Computed values

With r2SCAN, we obtain for RhIrO$_{4}$ [I4$_{1}$md, #109] a theoretical density of 9.47 g/cc, an energy relative to competing phases of -3 meV/atom, an E$_{coh}$ of 4.96 eV atom⁻¹ and a Fermi-level density of states of 0.51 per eV per atom.
Calculations on NdRu2B2 [Fddd] with PBE yield a theoretical density of 8.18 g/cc, an energy relative to competing phases of -57 meV/atom and a Fermi-level density of states of 0.44 per eV per atom.
With PBEsol, we obtain for MgBe$_{3}$Si$_{4}$N$_{8}$ [P2$_{1}$, #4] a theoretical density of 3.22 g/cc.
Calculations on Mn$_{4}$Fe$_{3}$Nb$_{3}$O$_{20}$ [Cmmm, #65] with r2SCAN+U yield a theoretical density of 5.27 g/cc.